First-principles data

r²SCAN run on defect chalcopyrite ZnGa2S4 finished: energy above the hull (EAH) = 0.0 meV/atom, E_coh = 3.60 eV atom⁻¹, theoretical density = 3.77 g/cm3 [experiment: density 3.8 g/cm³ (defect chalcopyrite, structure assignment uncertain)]
r²SCAN run on AgCuGa2O4 (space group P-6m2) finished: energy above the hull (EAH) = 31 meV/atom, E_coh = 4.44 eV atom⁻¹, theoretical density = 6.81 g/cm3
r2SCAN+rVV10 run on SbAs3Se6 (space group No. 11) finished: energy above the hull (EAH) = 27 meV/atom, E_coh = 2.97 eV atom⁻¹, theoretical density = 5.31 g/cm3, formation energy per atom including spin-orbit coupling = -0.145 eV atom⁻¹
r2SCAN+rVV10 run on CsB5O6(OH)4·2H2O (space group C2/c) finished: energy above the hull (EAH) = 2 meV/atom, E_coh = 5.19 eV atom⁻¹, theoretical density = 2.33 g/cm3